Calculated properties

TiIr2Si (#63) | DFT (r2SCAN) | elastic constant (C11): 333 GPa | elastic constant (C12): 163 GPa | elastic constant (C13): 180 GPa | elastic constant (C22): 353 GPa | elastic constant (C23): 215 GPa | elastic constant (C33): 485 GPa
FeVCl6 (C2/c) | r²SCAN+U+rVV10 | elastic constant (C46): 0.5 GPa
CaRhO3 (P21/m) | DFT (r2SCAN) | elastic constant (C11): 239 GPa | elastic constant (C12): 80.2 GPa | elastic constant (C13): 102 GPa | elastic constant (C22): 378 GPa | elastic constant (C23): 106 GPa | elastic constant (C33): 255 GPa
AgPdTiHf (#99) | DFT (r2SCAN) | elastic constant (C11): 183 GPa | elastic constant (C12): 105 GPa | elastic constant (C13): 105 GPa | elastic constant (C33): 172 GPa | elastic constant (C44): 90.1 GPa | elastic constant (C66): 82.9 GPa
MgGd3O (#221) | DFT (r2SCAN) | elastic constant (C11): 112 GPa | elastic constant (C12): 44.2 GPa | elastic constant (C44): 44.2 GPa
MoLiP2O7 (#4) | r²SCAN+U | elastic constant (C46): -16.2 GPa
MgRhZn2 (P4/mmm) | DFT (r2SCAN) | elastic constant (C11): 148 GPa | elastic constant (C12): 104 GPa | elastic constant (C13): 104 GPa | elastic constant (C33): 155 GPa | elastic constant (C44): 76.8 GPa | elastic constant (C66): 73.7 GPa
SnLa3O (#44) | r²SCAN+rVV10 | elastic constant (C44): 17.0 GPa | elastic constant (C55): 26.2 GPa | elastic constant (C66): 45.3 GPa
Sn2ZnO5 (#63) | DFT (r2SCAN) | elastic constant (C11): 253 GPa | elastic constant (C12): 124 GPa | elastic constant (C13): 103 GPa | elastic constant (C22): 275 GPa | elastic constant (C23): 99.8 GPa | elastic constant (C33): 259 GPa
Zn4Rh5Mo (#123) | DFT (r2SCAN) | elastic constant (C11): 304 GPa | elastic constant (C12): 148 GPa | elastic constant (C13): 191 GPa | elastic constant (C33): 250 GPa | elastic constant (C44): 131 GPa | elastic constant (C66): 110 GPa
Rh5TiSc4 (#123) | DFT (r2SCAN) | elastic constant (C11): 219 GPa | elastic constant (C12): 126 GPa | elastic constant (C13): 128 GPa | elastic constant (C33): 195 GPa | elastic constant (C44): 57.7 GPa | elastic constant (C66): 57.9 GPa
C12H8O14Sr2 (P-1) | r²SCAN+rVV10 | elastic constant (C24): 0.8 GPa | elastic constant (C25): -0.9 GPa | elastic constant (C26): -6.2 GPa | elastic constant (C34): 4.0 GPa | elastic constant (C35): 8.2 GPa | elastic constant (C36): -11.5 GPa